HSE03 predicts that zinc-blende SiC has a calculated largest Eg near the Fermi energy of 2.027 eV and a calculated energy separation between the highest filled and lowest empty states of 2.027 eV. In the lab, SiC (F-43m) shows a band gap of 2.2 eV (3C, bulk).
DFT (PBEsol) gives the (11-20) surface of HgCdS2 [P3m1, #156] (d_slab = 4.2 Å) a ⟨dNN⟩ of 2.443 Å, a separation of the film's two opposite outermost atomic planes of 2.465 Å and a minimum nearest-neighbour distance of 2.440 Å.
DFT (PBEsol) gives a (11-20)-oriented slab of AuPd (thickness ≈ 8 Å, indexed as {110} in the underlying cubic cell, Ag substituted for the outermost Pd) a ⟨dNN⟩ of 2.778 Å, a thickness excluding van der Waals radii of 7.105 Å and a distance from a substituted site to the nearest host atom in the film of 2.776 Å.
r2SCAN meta-GGA predicts that Se incorporated on the S sublattice in SbSI [Pnma, #62] (1-in-8 replacement) (remark: doubtful: it includes the strain energy of another functional's geometry) has a ΔE_sub of 0.06 eV.
PBE+D3(BJ) predicts that a sheet of Ga6Te3SeS2 (remark: doubtful) has an E_vac − E_CBM of 4.51 eV.
PBE+D3(BJ) predicts that a neutral Te-on-Se antisite defect (site 2 of 2) in GaIn3Te2Se2 [P3m1, #156] (32-atom host supercell, chemical potentials taken from the elemental phases) has a formation energy E_f of 0.45 eV.
DFT (PBEsol) predicts that the (010) surface of Al3NiPtTi [Amm2, #38] (d_slab = 3.9 Å) has a work function φ of 4.29 eV.
HSE06 hybrid DFT gives the (010) surface of Bi2NbTa [Imm2, #44] (d_slab = 7.8 Å) (remark: doubtful: the step to a band edge, which was taken from another method's bands, may not hold here) a work function φ of 4.05 eV.
DFT (PBEsol) predicts that a neutral As-on-Mg antisite defect (site 3 of 7) in InMg10As [Amm2, #38] (36-atom host supercell, chemical potentials taken from the elemental phases) has a formation energy E_f of -0.65 eV.
DFT (PBE) predicts that the (110) surface of thortveitite (Sc2Si2O7) [C2/m, #12] (d_slab = 15.4 Å) has an E_vac − E_CBM of 3.18 eV.
DFT (PBE) gives the (100) surface of NiCo2Si6 [I4/mmm, #139] (d_slab = 3.8 Å) a DOS within ~0.2 eV of EF of 0.524 states/eV per atom.
DFT (PBEsol) predicts that a neutral vacancy on the Al sublattice (site 2 of 2) in SnAl2Cd3O8 [Cm, #8] (cell size N_atoms = 28) has an average outward breathing displacement of the defect's nearest neighbours of 0.218 Å and a largest displacement magnitude among host-lattice atoms of 0.420 Å.